Calculated properties

r2SCAN meta-GGA predicts that a neutral Pd antisite on the Cu site in CuPd$_5$As in P4/mmm (28-site supercell) has an average outward relaxation of the first-neighbor shell around the defect of 0.026 Å and a largest displacement of a host atom of 0.028 Å.

DFT (PBEsol) predicts that a neutral vacant Au site in AuGdBaSe$_3$ in Cmcm (36-site supercell) has an average outward relaxation of the first-neighbor shell around the defect of -0.080 Å and a largest displacement of a host atom of 0.097 Å.

DFT (PBEsol) gives a neutral vacant Ni site (next to 1 Ni and 11 Pt) in Ni$_3$Pt$_{13}$ in Amm2 (32-site supercell) an average outward relaxation of the first-neighbor shell around the defect of -0.023 Å and a largest displacement of a host atom of 0.032 Å.

DFT (PBEsol) gives a neutral vacant Sc site in FeSc$_2$S$_4$ in I4$_1$/amd (28-site supercell) an average outward relaxation of the first-neighbor shell around the defect of 0.042 Å and a largest displacement of a host atom of 0.135 Å.

r2SCAN meta-GGA predicts that a neutral Pt antisite on the Pd site in AlPdPt$_2$ in P4/mbm (32-site supercell) has an average outward relaxation of the first-neighbor shell around the defect of -0.004 Å and a largest displacement of a host atom of 0.023 Å.

r2SCAN meta-GGA gives a neutral Al-on-Ag antisite (site 3 of 4) in Ag8Al3 in C2/m (33-atom cell) an average outward relaxation of the first-neighbor shell around the defect of -0.018 Å and a largest displacement of a host atom of 0.144 Å.

r2SCAN meta-GGA predicts that a neutral Cr-on-Fe antisite in FeCr2O4 in Cmcm (42-atom cell) has an average outward relaxation of the first-neighbor shell around the defect of 0.013 Å and a largest displacement of a host atom of 0.057 Å.

r2SCAN meta-GGA predicts that a neutral vacant Ge site (next to 1 Pd and 3 Pt) in PdPtGe$_4$ in R$\bar{3}$m (24-site supercell) has an average outward relaxation of the first-neighbor shell around the defect of 0.055 Å and a largest displacement of a host atom of 0.121 Å.

r2SCAN meta-GGA predicts that a neutral vacant Cr site in GaCrTaC in P$\bar{6}$m2 (32-site supercell) has an average outward relaxation of the first-neighbor shell around the defect of 0.037 Å and a largest displacement of a host atom of 0.090 Å.

r2SCAN meta-GGA predicts that a neutral Ca vacancy in Ca3Pd4Al4 in I-42m (33-atom cell) has an average outward relaxation of the first-neighbor shell around the defect of 0.005 Å and a largest displacement of a host atom of 0.513 Å.

DFT (PBEsol) gives a neutral vacant O site in PtCeBa$_2$O$_6$ in Fm$\bar{3}$m (40-site supercell) an average outward relaxation of the first-neighbor shell around the defect of -0.208 Å and a largest displacement of a host atom of 0.308 Å.

r2SCAN meta-GGA predicts that a neutral Au antisite on the Y site (next to 4 Al and 3 Au) in AlAu$_3$Y$_4$ in Pmm2 (32-site supercell) has an average outward relaxation of the first-neighbor shell around the defect of -0.235 Å and a largest displacement of a host atom of 0.451 Å.